When tetragonal AlNa2O2Sc5Sn2 (I4/mmm) is calculated with r²SCAN, the modulus of elasticity in shear is 32 GPa and the Young modulus is 79 GPa.
We ran r²SCAN on tetragonal GeNPtSc2SrTh (P4/nmm) and found that its modulus of elasticity in shear is 46 GPa and its Young modulus is 117 GPa.
When Mo8Si15P (P4mm) is calculated with r²SCAN, the modulus of elasticity in shear is 188 GPa and the Young modulus is 437 GPa.
When rhombohedral GdIn31O48 (R-3) is calculated with r²SCAN, the modulus of elasticity in shear is 63 GPa and the Young modulus is 169 GPa.
We ran r²SCAN on rhombohedral CdMg6O7 (R-3m) and found that its modulus of elasticity in shear is 112 GPa and its Young modulus is 273 GPa.
When monoclinic Cs2Te2Zn (C2/m) is calculated with r2SCAN+rVV10, the modulus of elasticity in shear is 6 GPa and the Young modulus is 16 GPa.
We ran r2SCAN+U on Ni19FeO20 (P-1) and found that its modulus of elasticity in shear is 94 GPa and its Young modulus is 246 GPa.
When tetragonal O4SbSc (I4_1/a) is calculated with r2SCAN+rVV10, the modulus of elasticity in shear is 104 GPa and the Young modulus is 265 GPa.
When monoclinic CaO6RuSrY (Pc) is calculated with r²SCAN, the modulus of elasticity in shear is 73 GPa and the Young modulus is 188 GPa.
We ran r²SCAN on YZr2N3 (P4/nmm) and found that its modulus of elasticity in shear is 150 GPa and its Young modulus is 367 GPa.
When trigonal ordered WTe0.5Se1.5 (P3m1) is calculated with r2SCAN+rVV10, the modulus of elasticity in shear is 37 GPa and the Young modulus is 89 GPa.
When orthorhombic Al2CaO6Th (Pmn2_1) is calculated with r²SCAN, the modulus of elasticity in shear is 121 GPa and the Young modulus is 301 GPa.
We ran r²SCAN on tetragonal Li3NbS8Zn4 (P-4) and found that its modulus of elasticity in shear is 20 GPa and its Young modulus is 53 GPa.
We ran r²SCAN on tetragonal IrNi8 (I4/mmm) and found that its modulus of elasticity in shear is 111 GPa and its Young modulus is 287 GPa.
When tetragonal CaGeIn2Li4S4Te4 (P-42m) is calculated with r²SCAN, the modulus of elasticity in shear is 13 GPa and the Young modulus is 35 GPa.
We ran r²SCAN on MgSc8In22TcS48 (R3) and found that its modulus of elasticity in shear is 31 GPa and its Young modulus is 82 GPa.